CuSbTe (C2/c), at the lattice parameters of AuSbTe by hybrid DFT (HSE06) -> computed smallest direct gap 0.748 eV
Ba2H2Se (P-3m1), pressurized to 2 GPa by mBEEF -> computed smallest direct gap 3.051 eV
LiTaTe2 (P63/mmc) by LAK -> computed smallest direct gap 0.925 eV
Al2BrClSe2 (Cm) by PBEsol+D3(BJ)-ATM -> computed smallest direct gap 2.997 eV
Li3PTeSe3 (Cm) by hybrid DFT (HSE06) -> computed smallest direct gap 2.608 eV
Ag2BiGaS4 (I-4) by hybrid DFT (HSE06) -> computed smallest direct gap 2.477 eV, hole mass (harmonic mean over directions) 0.755 m_e
BrN3Na2 (P4/mbm) by mBEEF -> computed smallest direct gap 3.863 eV
MgS (P42/mnm) by optB88-vdW -> computed smallest direct gap 3.334 eV
BeO (P42/mnm) by DFT (r2SCAN) -> computed smallest direct gap 8.078 eV [experimental value: BeO (bromellite, P63mc): band gap 10.2 eV]
ordered AlP0.5As0.5 (P3m1), biaxially strained by +2.4% in the (0001) plane, cell otherwise fixed by DFT-PBEsol -> computed smallest direct gap 1.556 eV
GaLi2Te4Tl (I-4), -1% strain applied along the [001] axis by mBJ -> computed smallest direct gap 1.537 eV
C5Si4Zr (P3m1) by hybrid DFT (HSE06) -> computed smallest direct gap 1.685 eV
Al4AsInP4 (R3m), +2% strain applied along the [1-100] axis by TASK -> computed smallest direct gap 3.126 eV
H3Na2Rb (Immm), -0.75% strain applied along the [001] axis by DFT-PBEsol -> computed smallest direct gap 2.988 eV
As2CuGa3Se2 (P-4m2) by hybrid DFT (HSE06) -> computed smallest direct gap 1.012 eV
LiHS (Ama2) by optPBE-vdW -> computed smallest direct gap 3.490 eV